[DFT (PBE)] Al₃P₂As [#44] (remark: without LO-TO splitting): maximum zone-center phonon frequency (no LO-TO splitting) = 425 cm⁻¹
[DFT (PBEsol)] TiSi3C4 [R3m] (remark: without LO-TO splitting): maximum zone-center phonon frequency (no LO-TO splitting) = 853 cm⁻¹
[PET-OMAD-S (machine-learned potential)] Li3As [I4/mmm], on the lattice of Li3Sb (remark: without LO-TO splitting): maximum zone-center phonon frequency (no LO-TO splitting) = 307 cm⁻¹
[PET-OMAD-S (machine-learned potential)] Al₂Zr₄CN [#164] (remark: without LO-TO splitting): maximum zone-center phonon frequency (no LO-TO splitting) = 587 cm⁻¹
[MACE-MPA-0 (machine-learned potential)] TaNbMo2Ni12 [Pmm2] (remark: without LO-TO splitting): maximum zone-center phonon frequency (no LO-TO splitting) = 242 cm⁻¹
[DFT (PBEsol)] ZrLi₂N₂ [#164], +1.5% axial strain in the [112̄0] direction (remark: without LO-TO splitting): maximum zone-center phonon frequency (no LO-TO splitting) = 622 cm⁻¹
[PET-OMAD-S (machine-learned potential)] RuMoN₂ [#156] (remark: without LO-TO splitting): maximum zone-center phonon frequency (no LO-TO splitting) = 652 cm⁻¹
[rVV10] SnGeS₂ [#26] (remark: without LO-TO splitting): maximum zone-center phonon frequency (no LO-TO splitting) = 295 cm⁻¹